Calculated properties

With HSE06 on r²SCAN+rVV10 geometries, we obtain for polar Pca2₁ ZrO2 with cation-site fractions of 3.12% Al and 3.12% Ta (stress-free, one quasi-random Zr30AlTaO64 cell, uniform polarization reversal with the polar and spacer layers swapping roles) (remark: not checked against measurements; the band's highest image may be no saddle; may be too low, as this method's own top may lie elsewhere; another path to the same state is lower) a switching barrier of 26.9 meV per formula unit.

With HSE06 on r²SCAN geometries, we obtain for a Ga atom (bonded to 4 O; 3.29 Å from the defect) at interstitial H (charge +1; as a hydroxyl; nearest metals Ga at 2.3 Å, Zn at 2.4 Å, Ga at 3.3 Å, Zn at 3.3 Å and Zn at 3.4 Å) in amorphous In-Ga-Zn oxide (In:Ga:Zn = 1:3:2) (remark: such values missed their lab check; a learned potential made the glass) a quadrupole coupling C_Q of ⁷¹Ga of -19.2 MHz.

Calculations on the aqueous reaction H2O + Si(SiH3)(OSiH3)3 → Si(OH)(OSiH3)3 + SiH4 (undissociated molecules at 1 mol/L in pure water, no explicit solvent) with DLPNO-CCSD(T)/CBS//B3LYP-D4 plus ωB97M-V/SMD solvation (remark: checked against only a few measurements) yield a Gibbs energy of reaction at 25 °C of -121.0 kJ/mol.

With HSE06 on r²SCAN geometries, we obtain for an O atom (bonded to 4 In; 3.08 Å from the defect) at interstitial H (charge -1; as H on metal; nearest metals Zn at 1.8 Å, In at 1.9 Å, Zn at 2.5 Å, In at 2.7 Å and Ga at 3.3 Å) in amorphous multicomponent oxide with In, Ga and Zn cations in a mole ratio of 3:1:2 (remark: such values missed their lab check; a learned potential made the glass; usually not the lowest form at this charge; includes a lasting rearrangement of the glass; the sign means little, as η is near 1) a quadrupole coupling C_Q of ¹⁷O of 2.78 MHz.

Calculations on AlLuPt (space group Pnma) (r2SCAN structure, axes b < a < c) with PBEsol + Boltzmann transport with a constant mean free path (remark: the same calculation in r2SCAN missed its lab check; the mean Hall coefficient's sign depends on the scattering that is assumed) yield an ordinary weak-field Hall coefficient at 295 K (negative if electron-like) (field along a) of -0.597 ×10⁻¹⁰ m³/C, an ordinary weak-field Hall coefficient at 295 K (negative if electron-like) (field along b) of -0.465 ×10⁻¹⁰ m³/C, an ordinary weak-field Hall coefficient at 295 K (negative if electron-like) (field along c) of 1.30 ×10⁻¹⁰ m³/C and an ordinary weak-field Hall coefficient at 295 K (negative if electron-like) (averaged over directions) of 0.078 ×10⁻¹⁰ m³/C.

Calculations on a C atom (bonded to 3 H and Al; one of 3 alike) of intact adsorbed AlMe3 on amorphous Si3N4 slab terminated by NH2 (4.3 nm⁻²) and NH (4.3 nm⁻²) (coverage 0.86 per nm²) with HSE06 ΔSCF on r²SCAN+rVV10 geometries (remark: its lab check passed, but had no case like this; one small patch, and a learned potential made the glass; the surface is metastable, as it has a lower form) yield a core-level C 1s binding energy (from the vacuum level of the adsorbate-free surface, calibrated to one measured line) of 287.02 eV.

With PBE0-D3(BJ)//ωB97X-D3(BJ), we obtain for the gas-phase oxidative addition Rh(acac) + SiH4 → RhH(SiH3)(acac) (acac: acetylacetonate) (remark: the same calculation in ωB97M-V missed its lab check on transition metals' reaction enthalpies; a ground state's spin is unsure; the bond is only partly broken in the product) a reaction enthalpy at 298 K of -198.9 kJ/mol.

Calculations on the B–Ga pair (neutral atoms, isolated) (lowest electronic state found, head-on collision, by centre-of-mass energy) with scalar-relativistic LDA (remark: not checked against measurements) yield a distance of closest approach (at 1000 eV) of 0.3317 Å and a distance of closest approach (at 3000 eV) of 0.2028 Å.

With ωB97M-V/SMD//B3LYP-D4 with no outer waters, we obtain for aqueous [In(C6H8N3O2)(H2O)3]²⁺ (octahedral, singlet, ligand bound by 1 amine N, 1 carboxyl O and 1 ring N, protonated at ring N; ligand, in any protonation state: L-histidinate) an intrinsic atomic orbital charge on In of 1.62 e, an intrinsic atomic orbital charge on the L-histidinate ligand of -0.19 e, a mean intrinsic atomic orbital charge per water ligand of 0.19 e and an intrinsic atomic orbital charge on the most positive H of 0.447 e.

Calculations on gaseous HfF2(OH)2 (name: difluorodihydroxohafnium) with binary-encounter-Bethe (BEB) theory on Hartree-Fock orbitals with an ωB97M-V threshold (remark: not checked against measurements; Hartree-Fock's electronic state may differ from DFT's) yield a total electron-impact ionization cross section at 15 eV of 0.235 Å², a total electron-impact ionization cross section at 20 eV of 1.48 Å², a total electron-impact ionization cross section at 30 eV of 4.17 Å², a total electron-impact ionization cross section at 50 eV of 6.92 Å², a total electron-impact ionization cross section at 70 eV of 8.12 Å² and a total electron-impact ionization cross section at 100 eV of 8.62 Å².

Calculations on the gas-phase reaction [In(OMe)]2 → 2 In(OMe) with ωB97M(2)//PBE0-D3(BJ) (remark: not checked against measurements) yield a dissociation enthalpy at 298 K of 158.4 kJ/mol.

Calculations on polar orthorhombic (Pca21) HfO2 with Al on 6.25% of the cation sites, Sc on 6.25% of the cation sites and compensating vacancies on 3.12% of the O sites (stress-free, one quasi-random Hf28Al2Sc2O62 cell, uniform polarization reversal through the tetragonal structure) with HSE06 on r²SCAN+rVV10 geometries (remark: not checked against measurements; the tetragonal structure is distorted) yield a switching barrier of 32.0 meV per formula unit.

With r²SCAN on r²SCAN+rVV10 geometries, we obtain for a Ru atom (bonded to 10 C, and to In of the surface) of intact adsorbed RuCp2 on clean surface of InGaZnO4 in the amorphous phase (coverage 0.86 per nm²) (remark: one small patch, and a learned potential made the glass; a bond of the surface opens) a Bader charge of Ru (ground state) of 0.51 e, a Bader charge of Ru (with the core hole, counting its charge) of 0.29 e and an adsorbate's gain of Bader electrons with the core hole (which overstates the charge transfer) of 0.22.

With rev-vdW-DF2, we obtain for an ordered monolayer of the alkyne C12H5F17 (R-C≡CH → RCC* + ½ H2, R = 1H,1H,2H,2H-perfluorodecyl) on adsorbate-free Cu(111) surface (3.04 molecules per nm², 1 per cell) (remark: this kind of calculation missed its lab check; such changes were mostly too negative) a change in work function on coating of -0.42 eV.

Calculations on an In atom (bonded to 6 O; to 5 O without the defect; 2.97 Å from the defect) at an O vacancy holding two H (charge +2; as one H on metal and a hydroxyl; the missing O was bonded to 1 In and 2 Ga; nearest metals In at 2.0 Å, Ga at 2.2 Å, Ga at 2.2 Å, Ga at 3.2 Å and In at 3.3 Å) in amorphous In-Ga oxide (In:Ga = 1:1) with r²SCAN (remark: not checked against measurements; a learned potential made the glass; the structure isn't a minimum in HSE06; without the cell's charged background, about 0.2 eV higher per unit of positive charge; with the core hole its sign may differ) yield an initial-state In 1s binding-energy shift (relative to its element's mean in the defect-free film) of 0.13 eV and an initial-state In 1s binding-energy shift (relative to the same atom without the defect) of -0.11 eV.

Calculations on the reaction O-H* + Mo(NMe2)4 → O-Mo(NMe2)3* + HNMe2 (Mo(NMe2)4 = tetrakis(dimethylamido)molybdenum) at a full inhibitor layer of aniline (bound by aniline + OH* → C6H6N* + H2O; 4.5 per nm²) on amorphous Al2O3 film surface with an areal OH density of 7.2/nm² (1.11 nm² cell) with HSE06-D3(BJ)//r²SCAN+rVV10 (remark: not checked against measurements; from a constrained structure, not a true saddle; its electronic state is in doubt; one patch of a glass that a learned potential made; other bonds change too; the slab has a lower form) yield a transition-state energy (relative to the separated reactants) of 10.70 eV, an activation barrier (from the adsorbed state) of 11.41 eV and a shift of the transition-state energy by the inhibitor (inhibited less uninhibited surface, each at its best site) of 11.72 eV.